First-principles data

## bare (010) β-Ga₂O₃, N atom (bonded to 2 C and Si, and to Ga of the surface) of intact adsorbed SiMe3(NMe2), at a coverage of 0.73/nm²
r²SCAN+rVV10 results
remark: the surface is metastable, as it has a lower form
bond length N-C: 1.49 Å
bond length N-Si: 1.86 Å
bond length N-Ga (to the surface): 2.06 Å
height above the adsorbate-free surface's top heavy atom: 1.9 Å

## H/Ru(0001) (1 ML, fcc hollow), N atom (in C16H40N4Ta, which has no bond to the surface; bonded to 2 C and Ta; one of 2 alike) of reacted Ta(NtBu)(NEt2)3 (turned into C16H40N4Ta (with H from the slab, with no bond to the surface)), at a coverage of 0.63/nm²
r²SCAN+rVV10 results
remark: other products may be lower
bond length N-C: 1.47 Å
bond length N-Ta: 1.97 Å
height above the adsorbate-free surface's top heavy atom: 4.5 Å

## clean Al(111) surface, N atom (bonded to 2 C and Si, and to Al of the surface) of intact adsorbed SiH3(NMe2), at a coverage of 0.91/nm²
r²SCAN+rVV10 results
bond length N-C: 1.49 Å
bond length N-Si: 1.80 Å
bond length N-Al (to the surface): 2.21 Å
height above the adsorbate-free surface's top heavy atom: 2.7 Å

## clean Cu(111) surface, N atom (bonded to 2 C and Si) of intact adsorbed SiMe(NMe2)3, at a coverage of 1.14/nm²
r²SCAN+rVV10 results
bond length N-C: 1.45 Å
bond length N-Si: 1.73 Å
height above the adsorbate-free surface's top heavy atom: 5.0 Å

## hydroxylated wurtzite ZnO(0001), with 5.6 bridging OH per nm², N atom (in C5H15N2Sn; bonded to 2 C and Sn) of the adsorbed product of the step O-H* + SnMe(NMe2)3 → O-SnMe(NMe2)2* + HNMe2, coverage 0.92 per nm²
r²SCAN+rVV10 results
remark: the slab has an unscreened polarization field; the product may have lower forms
bond length N-C: 1.45 Å
bond length N-Sn: 2.10 Å
height above the adsorbate-free surface's top heavy atom: 3.4 Å

## (001)-oriented anatase TiO₂ after surface hydroxylation (4.7 × 10¹⁴ terminal OH groups/cm²), N atom (in C4H13N2Si; bonded to 2 C and Si; accepting an H bond from O) of the adsorbed product of the step O-H* + SiH(NMe2)3 → O-SiH(NMe2)2* + HNMe2, at a coverage of 0.78/nm²
r²SCAN+rVV10 results
remark: the real surface's full reconstruction is left out; the product may have lower forms
bond length N-C: 1.47 Å
bond length N-Si: 1.76 Å
hydrogen-bond length from H to its acceptor (accepted from O): 1.62 Å
height above the adsorbate-free surface's top heavy atom: 2.0 Å

## surface-hydroxylated m-ZrO₂(1̄11) (4.5 OH_br/nm²), N atom (bonded to 2 C and Hf, and to Zr of the surface; one of 2 alike) of intact adsorbed HfCp(NMe2)3, at a coverage of 0.75/nm²
r²SCAN+rVV10 results
remark: partly dissociated, with a bond stretched by over 18%; at best metastable, as a reacted form is lower; a bond of the surface opens
bond length N-C: 1.48 Å
bond length N-Hf: 2.23 Å
bond length N-Zr (to the surface): 2.43 Å
height above the adsorbate-free surface's top heavy atom: 1.1 Å

## amorphous InGaZnO₄ bearing 6.9 OH groups per square nanometer, N atom (in C6H19N3OTa; bonded to 2 C and Ta, and to Ga of the surface) of the adsorbed product of the step O-Ta(NMe2)4* + H2O → O-Ta(NMe2)3(OH)* + HNMe2 (earlier: Ta(NMe2)5 binds at O-H and loses NMe2 as HNMe2), at a coverage of 0.86/nm²
r²SCAN+rVV10 results
remark: one small patch, and a learned potential made the glass; the surface is metastable, as it has a lower form; the product may have lower forms
bond length N-C: 1.48 Å
bond length N-Ta: 2.43 Å
bond length N-Ga (to the surface): 1.95 Å
height above the adsorbate-free surface's top heavy atom: 0.8 Å